Relaxed structures from a DFT study of the gas-phase protolysis Ni(Me-amd)2 + HCOOH → Ni(Me-amd)(HCOO) + HMe-amd; HMe-amd: N,N'-dimethylacetamidine, Me-amd: N,N'-dimethylacetamidinate

They can include metastable forms and fragments. Learned potentials proposed many of the starting structures.

A free molecule (5 C, 10 H, 2 N, 1 Ni and 2 O atoms, singlet), relaxed in ωB97X-D3(BJ):
20
pbc="F F F"
Ni 0.367 -0.348 1.378
C -1.656 1.784 0.357
H -2.535 1.193 0.039
H -1.838 2.129 1.384
H -1.595 2.678 -0.288
N -0.426 1.028 0.329
C 0.071 0.469 -0.767
C -0.414 0.725 -2.164
H 0.338 0.431 -2.909
H -1.331 0.143 -2.349
H -0.659 1.788 -2.299
N 1.009 -0.398 -0.414
C 1.589 -1.383 -1.297
H 2.308 -1.988 -0.727
H 0.84 -2.071 -1.731
H 2.141 -0.908 -2.127
O 1.15 -1.783 2.482
C 0.449 -1.337 3.435
H 0.5 -1.807 4.437
O -0.309 -0.346 3.23

A free molecule (5 C, 10 H, 2 N, 1 Ni and 2 O atoms, triplet), relaxed in ωB97X-D3(BJ):
20
pbc="F F F"
Ni 0.832 0.073 -1.406
C 1.671 -1.729 1.147
H 2.541 -2.097 0.585
H 1.061 -2.61 1.422
H 2.051 -1.279 2.083
N 0.944 -0.783 0.333
C -0.175 -0.17 0.767
C -0.749 -0.403 2.136
H -1.005 -1.467 2.256
H -1.649 0.199 2.311
H 0 -0.158 2.904
N -0.671 0.624 -0.15
C -1.869 1.416 -0.006
H -2.019 2 -0.925
H -2.772 0.795 0.14
H -1.804 2.133 0.832
O 0.293 -0.198 -3.382
C 0.904 0.876 -3.641
H 0.909 1.27 -4.677
O 1.506 1.507 -2.728

The products' complex (9 C, 20 H, 4 N, 1 Ni and 2 O atoms, singlet), relaxed in ωB97X-D3(BJ):
36
pbc="F F F"
Ni 1.031 0.605 -0.317
C -3.032 0.366 1.502
H -3.654 -0.49 1.192
H -2.733 0.206 2.546
H -3.65 1.28 1.465
N -1.82 0.476 0.714
C -1.779 0.86 -0.579
C -3.095 1.007 -1.301
H -2.973 0.916 -2.386
H -3.535 1.993 -1.082
H -3.808 0.243 -0.966
N -0.631 1.079 -1.139
C -0.526 1.522 -2.521
H -0.636 0.681 -3.228
H -1.263 2.301 -2.776
H 0.473 1.951 -2.671
C 3.396 -0.138 1.501
H 4.307 -0.76 1.456
H 3.715 0.91 1.593
H 2.833 -0.4 2.414
N 2.604 -0.273 0.3
C 2.051 -1.411 -0.08
C 2.312 -2.759 0.529
H 2.203 -3.558 -0.217
H 1.581 -2.941 1.334
H 3.318 -2.808 0.966
N 1.139 -1.158 -1.023
C 0.1 -2.108 -1.347
H 0.519 -3.063 -1.707
H -0.52 -1.698 -2.158
H -0.571 -2.327 -0.494
O 1.262 2.249 0.604
C 0.892 2.218 1.825
H 1.155 3.133 2.404
O 0.288 1.296 2.395
H -0.954 0.596 1.253

The reactants' complex (9 C, 20 H, 4 N, 1 Ni and 2 O atoms, singlet), relaxed in ωB97X-D3(BJ):
36
pbc="F F F"
Ni 0.096 0.45 0.349
C -2.396 0.293 2.092
H -2.776 -0.628 1.612
H -1.876 0.005 3.017
H -3.263 0.91 2.386
N -1.481 1.027 1.245
C -1.869 1.513 0.069
C -3.289 1.594 -0.408
H -3.538 0.638 -0.896
H -3.418 2.402 -1.14
H -3.983 1.751 0.428
N -0.797 1.785 -0.671
C -0.901 1.987 -2.099
H -1.289 1.098 -2.628
H -1.554 2.844 -2.342
H 0.096 2.218 -2.502
C 2.625 0.443 -1.469
H 3.43 -0.242 -1.787
H 2.107 0.784 -2.377
H 3.09 1.328 -0.998
N 1.664 -0.211 -0.601
C 2.061 -0.771 0.568
C 3.49 -1.113 0.882
H 3.573 -1.714 1.796
H 4.066 -0.184 1.022
H 3.944 -1.663 0.045
N 1.032 -0.894 1.365
C 1.089 -1.372 2.725
H 1.703 -2.284 2.819
H 0.072 -1.622 3.06
H 1.491 -0.609 3.416
O -1.715 -1.284 -1.29
C -1.028 -2.09 -1.876
H -1.46 -2.945 -2.44
O 0.289 -2.101 -1.952
H 0.714 -1.343 -1.42
